Compound	Space group	System	Theory	Remark	²⁷Al isotropic hyperfine coupling constant [MHz]	²⁷Al dipolar hyperfine coupling b (A$_∥$ = a$_{iso}$ + 2b) [MHz]
wurtzite AlN	P63mc	Si on Al's site next to interstitial N, charge +1, spin 1/2, about Cs symmetry, nucleus: Al with 5 N at 1.85 to 2.20 Å, 2.2 Å from the atom with the most spin, mean of 2 alike	r2SCAN on HSE06 geometries	the isotropic part lacks core polarization	14.2	2.74